HSE06 run on monoclinic ZrO2, defect pair of aluminum at the zirconium position and tantalum at the zirconium position, charge +1, spin 1/2, about C1 symmetry, nucleus: O with 3 Zr at 2.04 to 2.18 Å, 2.98 Å from the atom with the most spin (remark: a lower, rearranged state exists) finished: site-projected net spin of p character (PAW sphere) = 0.017 electrons
HSE06 run on alpha-Al2O3 (R-3c), C on O's site next to interstitial Cu, charge 0, spin 1/2, about C1 symmetry, nucleus: O with 4 Al at 1.85 to 2.10 Å and 1 Cu at 2.10 Å, 2.1 Å from the atom with the most spin finished: site-projected net spin of p character (PAW sphere) = 0.026 electrons
HSE06 run on sinoite (Si2N2O), defect pair of carbon at the nitrogen position and a nitrogen-on-oxygen antisite, charge -1, spin 1/2, about C1 symmetry, nucleus: O with 2 Si at 1.62 to 1.63 Å, 2.81 Å from the atom with the most spin finished: site-projected net spin of p character (PAW sphere) = 0.014 electrons
HSE06 run on quartz (SiO2) (P3_221), defect pair of sulfur at the oxygen position and tin at the silicon position, charge -1, spin 1/2, about C1 symmetry, nucleus: O with 1 Si at 1.58 Å and 1 Sn at 1.98 Å, 1.98 Å from the atom with the most spin finished: site-projected net spin of p character (PAW sphere) = 0.025 electrons